Crystal & System & Method & Remark & Intra-adsorbate Cl–H bond length [angstrom] \\
\hline
HCl adsorbed on Si-terminated CoSi2(111) precovered with 5.4 N per nm² & 1.12 nm² cell & rev-vdW-DF2 & the surface itself rearranges; the layer rearranges into a lower form than its reference; an adsorbed state may be short-lived; only a state on top of the layer, and a chemisorbed one may have been missed; may include a further rebuilding of the surface; the layer is metastable & 1.31 \\